DFT results

According to r²SCAN+rVV10, cubic Pt3SrSe4 in #223 has an atomic volume of 21 Å^3/atom.